DFT results

Ge3Si2C (space group P3m1), -0.5% biaxial strain in the (10-10) plane
functional: LDA
electronic density of states near the Fermi level (within about 0.2 eV): 0.094 states/eV per atom
energy relative to the unstrained structure: 0.642 meV atom⁻¹
mean in-plane normal stress in the tension-positive convention: -1.053 GPa

BaVNiP2 (space group I-4m2), +0.8% biaxial strain in the (110) plane
functional: GGA-PBEsol
electronic density of states near the Fermi level (within about 0.2 eV): 0.453 states/eV per atom
DOS spin polarization near E<sub>F</sub>: 50.32 %
maximum local spin moment: 0.875 Bohr magnetons
energy relative to the unstrained structure: 1.223 meV atom⁻¹
mean in-plane normal stress in the tension-positive convention: 1.283 GPa